When Zn on Si's site next to interstitial H in diamond cubic Si in Fd-3m (charge 0, spin 1/2, about C1 symmetry, nucleus: Si with 3 Si at 2.32 to 2.36 Å and 1 Zn at 2.37 Å, 4.0 Å from the atom with the most spin) is calculated with PBEsol on HSE06 geometries (remark: probably depends on the cell's size), the Voronoi spin population of the atom is 0.080 electrons.